Compound; Case; Functional; Remark; Result
oxygen vacancy near the GeO2/Ge(001) interface; 1.9 Å into the amorphous GeO2 from interface 1, total charge 0, reaction: Ge-Ge + H2 → Ge-H + H-Ge; HSE06; "one path at one site in one model; may include a change elsewhere in the stack; not checked against measurements"; "forward reaction barrier 2.29 eV; reverse reaction barrier 1.86 eV; reaction energy, ΔE 0.43 eV"
a Si dangling bond (backed by three Si) near the interface of Al2O3 on Si(001); 0.9 Å into the Si from interface 1, the upper (001) face of Si against Al2O3, total charge 0, reaction: Si-H + H′2 → Si-H′ + HH′; r²SCAN+rVV10; "one path at one site in one model; more than one step, with one saddle converged; the same calculation in HSE06 missed its lab check"; "forward reaction barrier 1.61 eV; reverse reaction barrier 1.61 eV"
silicon dangling bond with two O back-bonds and one Si back-bond near the SiO2/Si(110) interface; 1.4 Å into the amorphous SiO2 from interface 1, total charge 0, reaction: Si-H → H in one of that atom's back bonds; r²SCAN; "one path at one site in one model; the bonds that change differ from those named; a lower spin state wasn't relaxed; the same calculation in HSE06 missed its lab check"; "forward reaction barrier 2.62 eV; reverse reaction barrier 0.83 eV"
Si(001) surface covered with Si4O5N2; Si dangling bond (backed by three Si, a model of the Pb1 centre) near the interface, 1.0 Å into the Si from interface 2, total charge 0, reaction: Si-H + HF → Si-F + H2; HISS; "one path at one site in one model; not checked against measurements"; "forward reaction barrier 1.55 eV; reverse reaction barrier 1.97 eV; reaction energy, ΔE -0.43 eV"